| compound | symmetry | functional | result |
|---|---|---|---|
| Cu2ZnAl | Pmm2 | r2SCAN meta-GGA | unscreened free-electron (Drude) plasma energy 7.94 eV; smallest principal value of unscreened ħω_p 7.62 eV; position of the lowest plasmon resonance 15.35 eV; solar absorptivity of the opaque material 29 %; daylight transmittance of a 10 nm film 20 %; hyperbolic bandwidth 0.00 eV |
| Ti6PtZn5 | Cmmm | r2SCAN meta-GGA | volume per atom 15.4 Å³ per atom |